Task: estimate the harmonic transition-state theory on RPBE//rev-vdW-DF2 result for the CH3NC(CH3)NCH2* + O* → CH3NC(CH3)NCH* + OH* step on the (10-15) surface of Ru.
Answer: log10 k_fwd (s⁻¹ per site, unit coverages) at 200 °C -6.5, log10 k_fwd (s⁻¹ per site, unit coverages) at 300 °C -3.1, log10 k_fwd (s⁻¹ per site, unit coverages) at 400 °C -0.7 and log10(k_rev/s⁻¹) at 300 °C, per site at unit coverages 3.5

Task: estimate the harmonic transition-state theory on rev-vdW-DF2 result for the dissociation of adsorbed Al(CH3)2F into adsorbed Al(CH3)2 and F on Mo(110) (remark: this method missed its lab check on barriers; a pose with a barely broken bond is lower).
Answer: log10 k_f(200 °C) in s⁻¹ 7.6, log10 k_f(300 °C) in s⁻¹ 8.6 and log10 k_f(400 °C) in s⁻¹ 9.3

Task: estimate the harmonic transition-state theory on optB88-vdW//rev-vdW-DF2 result for the dissociation of adsorbed CH3NHCH into adsorbed CH3NHC and H on Co(0001) (remark: the same calculation in rev-vdW-DF2 missed its lab check on barriers).
Answer: log10 k_f(200 °C) in s⁻¹ 13.0, log10 k_f(300 °C) in s⁻¹ 13.1, log10 k_f(400 °C) in s⁻¹ 13.1 and log10(k_rev/s⁻¹) at 300 °C, per site at unit coverages 6.1

Task: estimate the harmonic transition-state theory on r2SCAN+rVV10//rev-vdW-DF2 result for the reaction Ir(acac)(CO)2* + O* → Ir(acac)(CO)* + CO2* on Ir(111) precovered with 5.0 O per nm² (1.61 nm² cell, acac: acetylacetonate) (remark: the same calculation in rev-vdW-DF2 missed its lab check on clean surfaces' barriers; the barrier may be too high, as the path starts above the reactants' lowest state; the barrier may be too low, as DFT didn't follow the whole path; DFT didn't follow the whole path; may be too fast, as any rise to the separated fragments isn't counted).
Answer: log10 k_fwd (s⁻¹ per site, unit coverages) at 200 °C -7.3, log10 k_fwd (s⁻¹ per site, unit coverages) at 300 °C -4.1 and log10 k_fwd (s⁻¹ per site, unit coverages) at 400 °C -1.8

Task: estimate the harmonic transition-state theory on rev-vdW-DF2 result for Al(CH3)2Cl2* dissociation to Al(CH3)2Cl* + Cl* on the RhAl(110) surface exposing both Al and Rh (remark: this method missed its lab check on barriers; no saddle was found on the path).
Answer: log10 k_f(200 °C) in s⁻¹ 10.4, log10 k_f(300 °C) in s⁻¹ 10.7, log10 k_f(400 °C) in s⁻¹ 10.9 and log10(k_rev/s⁻¹) at 300 °C, per site at unit coverages 7.9

Task: estimate the harmonic transition-state theory on RPBE//rev-vdW-DF2 result for the reaction SiOCH(CH3)2* → CH3CH(CH3)O* + Si* on Si-terminated C49-TiSi2(021) (axes a < c < b).
Answer: log10 k_f(200 °C) in s⁻¹ 1.8, log10 k_f(300 °C) in s⁻¹ 3.7, log10 k_f(400 °C) in s⁻¹ 5.0 and log10(k_rev/s⁻¹) at 300 °C, per site at unit coverages 5.1

Task: estimate the harmonic transition-state theory on r2SCAN+rVV10//rev-vdW-DF2 result for the reaction CH3NH2* → CH2NH2* + H* on Rh(111) (remark: the same calculation in rev-vdW-DF2 missed its lab check on barriers; the slab's lower magnetic state isn't used).
Answer: log10 k_f(200 °C) in s⁻¹ 6.1, log10 k_f(300 °C) in s⁻¹ 7.2, log10 k_f(400 °C) in s⁻¹ 7.9, log10(k_rev/s⁻¹) at 300 °C, per site at unit coverages 5.3 and log10 of the reactive sticking probability at 300 °C 0.0

Q: What does harmonic transition-state theory on optB88-vdW//rev-vdW-DF2 give for SiFI* dissociation to SiI* + F* on the CoSi(100) surface exposing both Co and Si (remark: the same calculation in rev-vdW-DF2 missed its lab check on barriers)?
A: The log10 k_f(200 °C) in s⁻¹ is 5.1, the log10 k_f(300 °C) in s⁻¹ is 6.5, the log10 k_f(400 °C) in s⁻¹ is 7.4 and the log10(k_rev/s⁻¹) at 300 °C, per site at unit coverages is 7.3.

Q: What does harmonic transition-state theory on optB88-vdW//rev-vdW-DF2 give for the elementary step Co(PF3)* → Co* + PF3* on the Si-terminated CoSi2(111) slab (remark: the same calculation in rev-vdW-DF2 missed its lab check on barriers; the barrier may be too low, as DFT didn't follow the whole path)?
A: The log10 k_f(200 °C) in s⁻¹ is -5.1, the log10 k_f(300 °C) in s⁻¹ is -1.9, the log10 k_f(400 °C) in s⁻¹ is 0.4 and the log10(k_rev/s⁻¹) at 300 °C, per site at unit coverages is 3.7.

Q: What does harmonic transition-state theory on r2SCAN+rVV10//rev-vdW-DF2 give for the reaction SiHI* → SiH* + I* on Si-terminated ZrSi2(021) (axes c < a < b) (remark: the same calculation in rev-vdW-DF2 missed its lab check on barriers)?
A: The log10 k_f(200 °C) in s⁻¹ is 10.3, the log10 k_f(300 °C) in s⁻¹ is 10.6, the log10 k_f(400 °C) in s⁻¹ is 10.9 and the log10(k_rev/s⁻¹) at 300 °C, per site at unit coverages is 1.4.

Task: estimate the harmonic transition-state theory on r2SCAN+rVV10//rev-vdW-DF2 result for the reaction Mo(N(CH3)2)N* → MoN* + N(CH3)2* on Mo/N-terminated β-Mo2N(001) (remark: the same calculation in rev-vdW-DF2 missed its lab check on barriers).
Answer: log10 k_f(200 °C) in s⁻¹ -0.2, log10 k_f(300 °C) in s⁻¹ 2.1, log10 k_f(400 °C) in s⁻¹ 3.7 and log10(k_rev/s⁻¹) at 300 °C, per site at unit coverages 9.6

Task: estimate the harmonic transition-state theory on optB88-vdW//rev-vdW-DF2 result for the surface reaction CH3CC* → CH2CC* + H* on the Ni-terminated δ-Ni2Si(100) surface (axes b < a < c) (remark: the same calculation in rev-vdW-DF2 missed its lab check on barriers).
Answer: log10 k_f(200 °C) in s⁻¹ 1.9, log10 k_f(300 °C) in s⁻¹ 3.5, log10 k_f(400 °C) in s⁻¹ 4.6 and log10(k_rev/s⁻¹) at 300 °C, per site at unit coverages 8.4

Q: What does harmonic transition-state theory on optB88-vdW//rev-vdW-DF2 give for CHCCH* dissociation to CHC* + CH* on RuAl(100)-Al (remark: the same calculation in rev-vdW-DF2 missed its lab check on barriers)?
A: The log10 k_f(200 °C) in s⁻¹ is -3.3, the log10 k_f(300 °C) in s⁻¹ is -0.6, the log10 k_f(400 °C) in s⁻¹ is 1.4 and the log10(k_rev/s⁻¹) at 300 °C, per site at unit coverages is 8.4.

Task: estimate the harmonic transition-state theory on RPBE//rev-vdW-DF2 result for the Ti(NH)F* + H* → Ti(NH)* + HF* step on the (100) surface of TiN with mixed N/Ti termination (remark: freeing the products takes more than this barrier; a reactant or product has no intact minimum).
Answer: log10 k_fwd (s⁻¹ per site, unit coverages) at 200 °C -10.5, log10 k_fwd (s⁻¹ per site, unit coverages) at 300 °C -6.3 and log10 k_fwd (s⁻¹ per site, unit coverages) at 400 °C -3.4

Q: What does harmonic transition-state theory on rev-vdW-DF2 give for Al(CH3CH(CH2)CH3)(CH3)* → Al(CH3CH(CH2)CH3)* + CH3* on the Al-terminated Al3Ta(110) surface (remark: this method missed its lab check on barriers; no saddle, as the path falls straight to the products)?
A: The log10 k_f(200 °C) in s⁻¹ is 11.0, the log10 k_f(300 °C) in s⁻¹ is 11.3, the log10 k_f(400 °C) in s⁻¹ is 11.5 and the log10(k_rev/s⁻¹) at 300 °C, per site at unit coverages is 12.4.